First-principles data

[DFT (PBEsol)] Fe2CoNi2 in I4mm, No. 107, [001] axis strained by -3.6%, remaining dimensions unchanged: density of states within about 0.2 eV of the Fermi energy = 1.137 states/eV per atom, degree of spin polarisation around EF = -37.67 %, largest local magnetic moment (spin contribution) = 2.242 μ_B, strain energy = 14.43 meV per atom, uniaxial stress (+ tensile, − compressive) = -11.59 GPa
[DFT-LDA] CdI2-type TiTe2, -1.6% (0001) biaxial strain: density of states within about 0.2 eV of the Fermi energy = 0.510 states/eV per atom, average Fermi velocity = 4.288 10⁵ m/s
[WC] WC-type TaC: density of states within about 0.2 eV of the Fermi energy = 0.835 states/eV per atom, average Fermi velocity = 3.656 10⁵ m/s
[r2SCAN meta-GGA] HfZrSi3 in Cc, No. 9: density of states within about 0.2 eV of the Fermi energy = 0.440 states/eV per atom